{"compound": "orthorhombic Pd₃Au₃In₂", "space_group": "Pmmm", "system": "under uniaxial strain of -0.5% in the [001] direction", "method": "MACE-MPA-0 (machine-learned potential)", "ΔE vs. the undeformed cell [meV per atom]": 0.083, "σ (uniaxial, tension positive) [GPa]": -0.303}
{"compound": "trigonal ZnGa₂S₄ (zinc thiogallate)", "space_group": "P3̄m1", "method": "PBEsol+D3(BJ)", "calculated direct gap E_g,dir [eV]": 0.610}
{"compound": "cubic Li₂PtF₆ (lithium hexafluoroplatinate(IV))", "space_group": "Fm3̄m", "method": "OFR2", "remark": "doubtful", "harmonic average of the effective mass of holes over crystal directions [mₑ]": 2.928}
{"compound": "cubic Cr₃Sn", "space_group": "Pm3̄n", "method": "DFT-PBEsol", "E_f [eV/atom]": 0.22}